DFT-r2SCAN gives a neutral missing Mg atom in MgBaSi in P4/nmm (under magnesium-rich conditions) a formation energy without structural relaxation of 2.42 eV.